First-principles data

Compound  Symmetry  Theory  Result
WCo2Rh  Amm2  r2SCAN  ρλ along the worst axis 33.4 ×10⁻¹⁶ Ω m²
monoclinic Cr5Te2Se6  C2/m  r2SCAN  electron occupation of the 4p subshell per selenium atom 4.5; occupied Se 4p band centre relative to E_F -3.09 eV
monoclinic MgCdTe2  Pm  r²SCAN+rVV10  electron band mass 0.16 mₑ
monoclinic Sr8Cu2Au  C2/m  r2SCAN  closest Sr–Cu contact distance 3.06 angstrom; closest Sr–Au contact distance 3.09 angstrom